DFT results

N12 run on In4Sn5 (space group C2/m, No. 12), (010) surface plane, 9.6 Å film (remark: doubtful: it includes the strain energy of another functional's geometry) finished: surface energy = 0.47 J/m²
r²SCAN run on Co5Ge3 (space group Cmmm, No. 65) finished: density of states within about 0.4 eV of the Fermi level = 0.602 states/eV per atom, spin polarisation near the Fermi level = -4.12 %, largest spin moment on one atom = 1.043 μB
N12 run on CaP2N4 (space group Cc, No. 9), Mo replacing P (site 2 of 2), 1 in 8 (remark: doubtful) finished: theoretical widest gap near the Fermi level = 1.817 eV
rev-vdW-DF2 run on La3GeSe2 (space group Immm, No. 71), neutral Se self-interstitial, 30-atom cell, from the pure elements (remark: doubtful: it includes the strain energy of another functional's geometry) finished: formation energy = 0.63 eV
r²SCAN run on TiNb (space group I4/mmm, No. 139), (110) surface plane, 8.2 Å film finished: mean distance to the nearest neighbour = 2.737 Å, distance between the film's outermost nuclei = 6.343 Å, shortest distance between two atoms = 2.710 Å
PBEsol+D3(BJ) run on BaAl2S4 (space group I422, No. 97), (100) surface plane, 11.5 Å film finished: theoretical band gap = 3.32 eV; vs experimental value: bulk BaAl2S4 (cubic, Pa-3): band gap 4.1 eV
HSE06 run on Pd6SnTe2 (space group P-62m, No. 189), (10-10) surface plane, 6.4 Å film (remark: doubtful: it includes the strain energy of another functional's geometry) finished: surface energy = 0.66 J/m²
r²SCAN run on HfZr2NbN4 (space group P4/mmm, No. 123), (110) surface plane, 6.7 Å film finished: theoretical band gap = 0.00 eV